When a C atom (in a molecule with no bond to the surface; bonded to H and 2 C) of intact adsorbed acetylacetone (enol) on OH-terminated α-cristobalite SiO2(101) bearing 4.9 single Si–OH groups per square nanometer (0.61 nm⁻² coverage) is calculated with r2SCAN+rVV10, the d_C-H is 1.08 angstrom, the d_min(C–C) is 1.37 angstrom, the upper end of the C–C bond-length range is 1.42 angstrom and the z − z(top heavy atom of the adsorbate-free surface) is 1.8 angstrom.